DFT results

At the DFT-HSE06 level, cubic Ba₆Sr₂Pd(111) surface (Fm3̄m) (7.2 Å thick film) shows a theoretical energy band gap of 0.0 eV.

According to HSE12, cubic V₃Cr₅ (Im3̄m) has a mean density of states in a window of roughly ±0.4 eV centred on EF of 0.524 states/eV per atom.

According to r2SCAN+D3(BJ)-ATM, orthorhombic WAg(001) surface (Cmme) (9.3 Å thick film) has a vacuum work function of 4.6 eV.

At the PET-OMat-S (machine-learned potential) level, trigonal Nb₄Al₂CN (P3̄m1) shows a Hill-averaged shear modulus GH of 90.10 GPa, an E_VRH of 228.4 GPa, an elastic stiffness coefficient c11 of 251.8 GPa, an elastic stiffness coefficient c12 of 74.86 GPa, an elastic stiffness coefficient c13 of 143.6 GPa and an elastic stiffness coefficient c33 of 272.6 GPa.

According to DFT-HSE06, neutral Zn on the Sc site in cubic LaScZn₄ (F4̄3m) (supercell of 24 atoms) has a mean density of states in a window of roughly ±0.4 eV centred on EF of 0.488 states/eV per atom.

According to SCAN+rVV10, Ag on the Rh site in cubic Y₄RhAl (F4̄3m) (1 in every 4 substituted) has a mean density of states in a window of roughly ±0.4 eV centred on EF of 0.860 states/eV per atom.

At the DFT-HSE06 level, tetragonal Cu₂CoBr₄(101) surface (I4̄2m) (14.8 Å thick film) shows a surface formation energy of 0.1 J/m^2.

According to DFT-PBEsol, the (010) surface of MgZr3Pt2PdIn2 (Amm2) (13.1 Å film) has a vacuum work function of 4.2 eV.

According to MACE-MPA-0 (machine-learned potential), monoclinic Ni₄Au₂Sn₇ (C2/m) has a Hill-averaged shear modulus GH of 37.34 GPa, an E_VRH of 98.06 GPa, a Poisson's ratio νH in the Hill approximation of 0.313, a polycrystalline P-wave velocity of 3.838 km/s, a polycrystalline shear wave velocity of 2.002 km/s and a Debye temperature from elastic constants of 245.6 K.

At the DFT-r2SCAN level, neutral Ga on the In site (site 1 of 2) in tetragonal ordered In₀.₇₅Ga₀.₂₅P (I4̄2m) (supercell of 32 atoms) shows an average outward movement of the atoms coordinating the defect site of -0.132 Å and a maximum host-atom displacement Δr_max of 0.133 Å.

At the DFT-PBEsol level, Na substituting for W in NiWO4 (P2/c) (1 in 4) (remark: not the ground state) shows a theoretical electronic gap between occupied and empty levels of 0.000 eV.

At the vdW-DF-cx level, a neutral Al vacancy (next to 1 As and 3 P) in InAl3P3As (C2) (48-atom cell, from the pure elements) (remark: doubtful: it includes the strain energy of another functional's geometry) shows an E_f of 3.1 eV.

At the DFT-HSE06 level, rhombohedral Sc₂SiS (R3̄m) shows a theoretical energy band gap of 0.0 eV.

At the PBEsol+DMFT level, tetragonal Pt₅NiCu₄(110) surface (P4/mmm) (3.8 Å thick film) shows a largest screened d-shell local moment in the paramagnetic phase of 0.671 μB, a maximum instantaneous local moment of a d shell of 1.072 μB and a mass enhancement m*/m of 1.379.

At the DFT-HSE06 level, ilmenite-type NaMnCl₃(0001) surface (12.3 Å thick film) shows a surface formation energy of 0.1 J/m^2.

At the DFT-HSE06 level, Sn substituting for In (site 1 of 3) in In3Ga4AlSb8 (Pm) (1 in 6) shows a theoretical maximum bandgap in the neighbourhood of the Fermi energy of 0.315 eV and a theoretical electronic gap between occupied and empty levels of 0.000 eV.